First-principles data

H trapped at a vacancy of B in NbB2 (P6/mmm) (H next to 1 B) was studied in PBEsol on rescaled r2SCAN geometries (remark: not checked against measurements; the real crystal is probably full of vacancies, unlike this ideal one), where its interstitial H–vacancy binding energy without zero-point correction (positive = attractive) equals 1.53 eV and its H–vacancy binding energy (relative to interstitial H, positive for attraction, with r2SCAN ZPE correction) equals 1.55 eV. gaseous Al(N(CH3)2)2(NH2NH) was studied in ωB97X-D3(BJ), where its permanent electric dipole moment (μ) equals 2.79 D. Within RPBE//r2SCAN+rVV10, a neutral Bi atom on Si's site in clean Si(001)-2×1, with its top layer of P (2.36 nm² cell) (remark: r2SCAN+rVV10 missed its lab check; includes a rearrangement of the surface) is found to have an energy change on moving the atom from the ninth to the third layer, beneath a dimer row of 0.38 eV. The band of the symmetric Ir-O stretch of O bonded to three Ir (one mode per cell) at the reacting site after the step MoO2Cl2 → MoOCl2* + O* on uncovered (111) face of iridium (1.0 nm² per periodic cell) was studied in DFT (PBEsol) (remark: not checked against measurements; the product may have lower forms), where its IR intensity per cell from the dynamic dipole normal to the surface equals 1.5 km/mol. Within rev-vdW-DF2, the reaction Ru(chd)(CO)3* → Ru(CO)3* + chd* on Ru(10-15) precovered with 5.9 NH per nm² (1.69 nm² cell, chd: 1,3-cyclohexadiene) (remark: this method missed its lab check on clean surfaces' barriers; the layer rearranges into a higher form than its reference, and a lower one may exist; the search may have missed a lower arrangement of the layer; DFT didn't follow the whole path) is found to have a saddle-point energy with respect to the gaseous reactant of -1.32 eV. Within optB88-vdW on rev-vdW-DF2 geometries, an ordered monolayer of the alcohol C4H10O (R-OH → RO* + ½ H2, R = butyl) on clean Mo(110) single-crystal surface (packing density 4.77 molecules/nm², 1 per supercell) (remark: not checked against measurements; noisy by about 0.05 eV) is found to have a work function of the bare surface of 4.85 eV. An In atom (with a share of the trapped electrons; neighbours O at 2.09, 2.21, 2.32 and 2.38 Å; nearest metal In at 3.03 Å; 2.85 Å from the defect) at interstitial H (charge -1; as a hydroxyl; nearest metals Zn at 2.5 Å, In at 2.6 Å, In at 2.8 Å, In at 2.9 Å and In at 3.3 Å) in non-crystalline In–Ga–Zn oxide with [In]:[Ga]:[Zn] = 10:1:1 was studied in LAK on r2SCAN geometries (remark: such values missed their lab check, which had only other elements; a learned potential made the glass; it may ionize in a larger cell; metals trap two of the electrons, and in HSE06 such forms are almost never as stable as charge +1), where its ¹¹⁵In quadrupolar coupling constant C_Q equals -403 MHz and its electric field gradient asymmetry parameter equals 0.25. Within HSE06 on r2SCAN geometries, an O atom (bonded to 2 In and 1 Ga; 3.77 Å from the defect) at interstitial H (charge -1; as a hydroxyl; nearest metals In at 2.5 Å, In at 2.5 Å, In at 2.5 Å, Ga at 2.9 Å and Ga at 3.1 Å) in amorphous In-Ga oxide (In:Ga = 1:2) (remark: such values missed their lab check; a learned potential made the glass; metals trap two of the electrons, and in HSE06 such forms are almost never as stable as charge +1; includes a lasting rearrangement of the glass) is found to have a ¹⁷O quadrupolar coupling constant C_Q of 5.23 MHz. Within rev-vdW-DF2, an ordered monolayer of the thiol C6H6S (R-SH → RS* + ½ H2, R = phenyl) on bare WC(0001), ending in W (packing density 3.42 molecules/nm², 1 per supercell) (remark: not checked against measurements) is found to have a work function of the bare surface of 5.10 eV. Within HSE06 ΔSCF on r2SCAN+rVV10 geometries, a surface Al atom (bonded to 3 N; 1.8 Å below the adsorbate-free surface's top heavy atom) beside intact adsorbed EtSH on AlN(0001) with 3/4 ML of F (1 ML = one per top-layer Al atom) (θ = 1.00 nm⁻²) (remark: its lab check passed, but had no case like this; the slab has an unscreened polarization field; the slab's own field lowers the top's lines by roughly 0.55 eV against the substrate's; a bond of the surface opens) is found to have an Al 2p3/2 core-level shift with respect to the substrate line of 0.78 eV. Within r2SCAN+rVV10, the etch step (*Ge)(*Si)(*SiCl)SiCl + Cl(g) → (*Si)(*SiCl)SiCl2 + *Ge• (Cl• breaking the Si-Ge back bond, from the Si side; Ge in place of one of the site's Si neighbours) on silicon (100)-(2×1) with a single chlorine on each dimer atom (1.18 nm² slab cell) (remark: not checked against measurements; other bonds change too; without the halogen atom's spin-orbit coupling) is found to have a ΔE_rxn (separated reactants → product) of -1.55 eV. Within r2SCAN on r2SCAN+rVV10 geometries, a polar o-phase (Pca21) HfO2 (001) film with 6 layers of metal ions and vacuum on both sides ([001] polar axis, two-sided H2O adsorption, 2 per side per 26 Å² cell, sides defined by the as-cut polarization) (remark: not checked against measurements; the film left that phase as it relaxed, and what it became depends on the search; sensitive to the arrangement of H) is found to have a vacuum level on the side the polarization points toward minus that on the opposite side of -0.45 eV. Within transition-state theory on r2SCAN+rVV10, a single Cu adatom on the Al_0.75Sn_0.25 top layer of Al(111) (remark: not checked against measurements; the adatom is metastable, as it's lower once it enters or rearranges the surface; the added element's arrangement is assumed) is found to have a hop frequency per pathway in the easiest direction at 25 °C of 140 s⁻¹, a hop frequency per pathway in the easiest direction at 100 °C of 17000 s⁻¹, a hop frequency per pathway in the easiest direction at 250 °C of 4.2e+06 s⁻¹ and a hop frequency per pathway in the easiest direction at 400 °C of 9e+07 s⁻¹. Within RPBE on r2SCAN+rVV10 geometries, a wurtzite AlN(0001) film sandwiched between Ti-terminated TiN(111) electrodes under short-circuit conditions (8 cation planes thick, rock-salt TiN strained to fit the film, abrupt single-domain model, with 1/3 N removed for each outermost cation at its top interface, polarized toward the top interface) (remark: not checked against measurements; sensitive to spin; sensitive to spin in the reference capacitor) is found to have a Φ_n(top interface) − Φ_n(stoichiometric top interface) of -0.57 eV. Sb incorporated on the Ge sublattice complexed with Ga incorporated on the Ge sublattice (SbGe–GaGe) in argutite (germanium(IV) oxide) (charge state 0) was studied in DFT (r2SCAN), where its mean Bader charge on 2 O atoms at 1.3 Å from the defect centre equals -1.29 e, its mean Bader charge on 2 O atoms at 2.4 Å from the defect centre equals -1.29 e, its mean Bader charge on 2 O atoms at 2.5 Å from the defect centre equals -1.30 e, its mean Bader charge on 4 O atoms at 3.2 Å from the defect centre equals -1.29 e, its mean Bader charge on 2 O atoms at 3.7 Å from the defect centre equals -1.30 e and its Bader charge of one Ge atom 4.3 Å from the defect center equals 2.59 e. Within DFT (r2SCAN), an O atom (bonded to 2 In and 1 Ga; 1.74 Å from the defect) at interstitial H (charge -1; as a hydroxyl; nearest metals In at 2.6 Å, Ga at 2.6 Å, In at 2.7 Å, Ga at 2.8 Å and In at 2.8 Å) in non-crystalline In–Ga–Zn oxide with [In]:[Ga]:[Zn] = 2:3:1 (remark: not checked against measurements; a learned potential made the glass; metals trap two of the electrons, and in HSE06 such forms are almost never as stable as charge +1; includes a lasting rearrangement of the glass; without the cell's charged background, about 0.2 eV higher per unit of positive charge; with the core hole its sign may differ) is found to have an initial-state oxygen 1s core-electron binding energy minus its mean value in the film without defects of -0.03 eV and an O 1s BE shift (initial state only, same atom, defective minus pristine) of 0.11 eV. Within r2SCAN-D4//ωB97X-D3(BJ), the reactant complex of the gas-phase reaction MoH2Cp2 + SiF(OSiH3)3 → MoH2CpF + Si(OSiH3)3(cyclo[CHCHCHCHCH]) (singlet; second reactant: a molecular model of a fluoride; surface modeled: silica) (remark: not checked against measurements) is found to have an enthalpy relative to the separated reactants at 298 K of -30.2 kJ/mol. gaseous WO2(OEt)2 (name: diethoxodioxotungsten) was studied in binary-encounter-Bethe (BEB) theory on G0W0 levels//ωB97X-D3(BJ) (remark: not checked against measurements), where its Maxwell-averaged electron ionisation rate coefficient ⟨σv⟩ at T_e = 2 eV equals 3e-16 m³/s, its Maxwell-averaged electron ionisation rate coefficient ⟨σv⟩ at T_e = 3 eV equals 3e-15 m³/s, its Maxwell-averaged electron ionisation rate coefficient ⟨σv⟩ at T_e = 5 eV equals 2.3e-14 m³/s and its Maxwell-averaged electron ionisation rate coefficient ⟨σv⟩ at T_e = 10 eV equals 1.4e-13 m³/s. the gas-phase dissociative electron attachment e⁻ + Cu(nacnac)(PF3) → Cu(nacnac) + PF3⁻ (nacnac: N,N'-dimethyl-2,4-pentanediiminato) was studied in ωB97M-V//ωB97X-D3(BJ) (remark: not checked against measurements), where its thermochemical threshold at 0 K equals 1.54 eV. Within RPBE//rev-vdW-DF2, CH3N(CH2)CHC(CH2)O on a NiSi(010) surface terminated by both Ni and Si atoms (indexed with b < a < c) (remark: the same calculation in rev-vdW-DF2 missed its lab check) is found to have a formation energy ΔE_f with respect to gaseous CH4, H2O, NH3 and H2 of 5.94 eV. Within DD-r2SCAN, N on O's site next to interstitial H in wurtzite ZnO (P63mc) (net spin 1 μB at charge +1 and 0 μB at charge 0, in a metastable form at charge 0) (remark: such values missed their lab check) is found to have a relaxation energy in charge state +1, from the equilibrium geometry of charge state 0 of 0.76 eV and a relaxation energy in charge state 0, from the equilibrium geometry of charge state +1 of 1.21 eV. Within RPBE//r2SCAN+rVV10, the etch step (*N)2(*NH)SiF + HF(g) + H2O(g) → (*N)(*NH)SiF2 + *NH + H2O(g) (HF breaking the Si-N back bond (to *N), with H2O as the proton's relay) on amorphous Si3N4 with 4.3 F and 4.3 NH per nm² (at the Si that starts bonded to F at 1.59, N at 1.69, N at 1.80 and N at 1.84 Å, whose 1.80 Å bond breaks, 1.16 nm² cell) (remark: not checked against measurements; its edge-sharing tetrahedra may be unusually reactive; one patch of a glass that a learned potential made; one site of one small amorphous model; the surface is metastable, as it has a lower form) is found to have a reaction energy from separated reactants to adsorbed products of 0.10 eV. Within r2SCAN ΔSCF on r2SCAN+rVV10 geometries, a Si atom (bonded to 2 H and 2 N, and to O of the surface) of intact adsorbed SiH2(NHtBu)2 on hydroxylated (-111) surface of monoclinic ZrO2 with 4.5 bridging OH groups per nm² (θ = 0.75 nm⁻²) (remark: not checked against measurements; a bond of the surface opens) is found to have a core-level Si 2p3/2 binding-energy shift (relative to Si bonded to 2 H and 2 N in gaseous SiH2(NHtBu)2) of -0.38 eV, an initial-state part of the Si 2p3/2 shift (relative to Si bonded to 2 H and 2 N in gaseous SiH2(NHtBu)2) of 1.16 eV and a final-state (screening) part of the Si 2p3/2 shift (relative to Si bonded to 2 H and 2 N in gaseous SiH2(NHtBu)2) of -1.54 eV. Diffusion of interstitial O in moly disilicide (I4/mmm) (along the fastest diffusion direction, in the (001) plane) was studied in r2SCAN + harmonic transition-state theory (remark: not checked against measurements), where its common logarithm of the diffusion constant in m² s⁻¹ at 100 °C equals -17.9, its common logarithm of the diffusion constant in m² s⁻¹ at 400 °C equals -12.5, its common logarithm of the diffusion constant in m² s⁻¹ at 800 °C equals -9.9, its diffusion E_a (local Arrhenius slope, 400 °C) equals 0.90 eV and its base-10 logarithm of the Arrhenius prefactor for diffusion in m²/s at 400 °C equals -5.7. Within r2SCAN molecular dynamics, the recoil ejection of P from the surface of bare InP(110) (kick 50° from the outward normal at a random open azimuth to the P atom, which has 3 P-In bonds to the surface and lies 0.01 Å below the highest atom, 1.47 nm² cell at 0 K, one trajectory after a recoil of 6.967 eV) is found to have a normal kinetic energy of the P atom at 127.93 fs of 0.23 eV. Within HSE06 ΔSCF, an added C atom (bonded to 1 C at 1.31 Å and 2 Si at 1.83 to 1.84 Å; 6.8 Å into the 4H-SiC from the interface at the Si face (0001) of 4H-SiC) at interstitial C (charge +1; spin moment 1 μB; 6.8 Å into the 4H-SiC from the interface at the Si face (0001) of 4H-SiC) in a stack of SiO2/4H-SiC stack with (0001) and (000-1) interfaces (remark: atoms' shifts narrowly missed their lab check; one small model of the interface; the mean of any spin-split line) is found to have a C 1s binding energy minus its average over interior sites of the 4H-SiC without the defect of 0.99 eV. Within r2SCAN+rVV10, the reaction W-O + H2 → W-H + H-O of one molecule with one W-O bond in glassy WO3 (in the reactant complex for cleavage of one typical W–O bond (length 1.83 Å, W–O–W angle 112°, W center bound to 6 O, departing O to 2 W)) (remark: a learned potential made the glass; its cells are open ones, with large voids) is found to have a net Bader charge of the tungsten atom under attack of 2.98 e, a partial charge (Bader) on the leaving O of -1.06 e, an atoms-in-molecules (AIM) net charge of the molecule's attacking hydrogen of 0.01 e and a partial charge (Bader) on the transferred H of -0.01 e. the CoSi2(111) surface reaction CH3CHCH2* → CH3CHCH* + H* (Si-terminated slab, 16.1 at./nm² of preadsorbed Si) (slab cell with a surface area of 1.12 nm²) was studied in r2SCAN+rVV10//rev-vdW-DF2 (remark: the same calculation in rev-vdW-DF2 missed its lab check on clean surfaces' barriers; the barrier may be too high, as the path starts above the reactants' lowest state), where its activation energy from the adsorbed reactant equals 1.79 eV, its reverse barrier referenced to the products adsorbed separately equals 1.45 eV, its saddle-point energy with respect to the gaseous reactant equals 0.29 eV and its change in transition-state energy from the clean surface, with both energies relative to the gas equals 0.51 eV. An In atom (with a share of the trapped electrons; neighbours O at 2.05, 2.20, 2.39 and 2.41 Å; nearest metal In at 2.88 Å; 1.31 Å from the defect) at an O vacancy (charge 0; the missing O was bonded to 2 In and 2 Zn; nearest metals In at 1.3 Å, Zn at 2.1 Å, In at 2.4 Å, Zn at 3.1 Å and Zn at 3.1 Å) in amorphous In-Ga-Zn oxide (In:Ga:Zn = 2:1:3) was studied in LAK on r2SCAN geometries (remark: such values missed their lab check, which had only other elements; a learned potential made the glass; the sign means little, as η is near 1), where its ¹¹⁵In quadrupolar coupling constant C_Q equals -295 MHz and its electric field gradient asymmetry parameter equals 0.94. Within r2SCAN on HSE06 geometries, antisite Si on the Hf sublattice complexed with Al incorporated on the Si sublattice (SiHf–AlSi) in zircon-type hafnium(IV) silicate (charge -2, spin 1/2, about C1 symmetry, nucleus: O with 1 Si at 1.59 Å and 1 Hf at 2.07 Å, 2.75 Å from the atom with the most spin) is found to have a ¹⁷O quadrupolar coupling constant C_Q of -2.57 MHz and an integrated spin magnetization in the atom's Voronoi volume of 0.048 electrons. A Zn atom (bonded to 4 O at 1.93 to 2.00 Å) in non-crystalline In–Ga–Zn oxide with [In]:[Ga]:[Zn] = 1:3:6 (pristine, quenched model 7) was studied in LAK on r2SCAN geometries (remark: such values missed their lab check; a learned potential made the glass), where its QCC C_Q for Zn-67 equals -14.6 MHz. Within rev-vdW-DF2, the reaction CCCHC(CF2)O* → CCCHC(CF)O* + F* on Al/Cu-terminated θ-CuAl2(101) (remark: this method missed its lab check) is found to have an activation energy from the adsorbed reactant of 0.48 eV.